Calculated properties

[r2SCAN+rVV10 shifted to the HSE06 gap] TlYGeS4 in P2_1/m, #11: static index of refraction (electronic only) = 2.46, optical dielectric constant = 6.04, n at 589 nm = 2.59, double refraction at long wavelengths = 0.098, 589 nm birefringence = 0.108, reciprocal dispersive power = 14
[r2SCAN shifted to the HSE06 gap] RbCu(CO3)2 in R-3, #148: static index of refraction (electronic only) = 2.19, optical dielectric constant = 4.79, n at 589 nm = 4.27, double refraction at long wavelengths = 0.571, 589 nm birefringence = 2.050, photon energy hν at the 1 per micron onset of direct absorption = 2.08 eV
[r2SCAN+rVV10 shifted to the HSE06 gap] Gd2TeS2 in P-3m1, #164: static index of refraction (electronic only) = 2.66, optical dielectric constant = 7.08, n at 589 nm = 2.89, double refraction at long wavelengths = 0.030, 589 nm birefringence = 0.050, photon energy hν at the 1 per micron onset of direct absorption = 2.76 eV
[r2SCAN+rVV10 shifted to the HSE06 gap] FrK2TaPo4 in I-42m: static index of refraction (electronic only) = 2.49, optical dielectric constant = 6.19, n at 589 nm = 3.01, double refraction at long wavelengths = 0.032, 589 nm birefringence = 0.074, photon energy hν at the 1 per micron onset of direct absorption = 1.63 eV
[r2SCAN+rVV10 shifted to the HSE06 gap] (NH4)2Pd(C2O4)2·2H2O in P2_1/c, #14: static index of refraction (electronic only) = 1.65, optical dielectric constant = 2.74, n at 589 nm = 1.68, double refraction at long wavelengths = 0.340, 589 nm birefringence = 0.377, reciprocal dispersive power = 32
[r2SCAN shifted to the HSE06 gap] CuCdRhF6 in P4_2nm, #102: static index of refraction (electronic only) = 2.37, optical dielectric constant = 5.61, n at 589 nm = 2.06, double refraction at long wavelengths = 0.084, 589 nm birefringence = 0.459, photon energy hν at the 1 per micron onset of direct absorption = 1.58 eV
[r2SCAN shifted to the HSE06 gap] MnInCrS4 in Imma, #74: static index of refraction (electronic only) = 2.64, optical dielectric constant = 6.98, n at 589 nm = 2.91, double refraction at long wavelengths = 0.027, 589 nm birefringence = 0.089, photon energy hν at the 1 per micron onset of direct absorption = 2.39 eV
[r2SCAN+rVV10 shifted to the HSE06 gap] Rb2CuHCl6 in I4/mmm, #139: static index of refraction (electronic only) = 2.09, optical dielectric constant = 4.36, n at 589 nm = 3.00, double refraction at long wavelengths = 0.422, 589 nm birefringence = 1.358, photon energy hν at the 1 per micron onset of direct absorption = 1.93 eV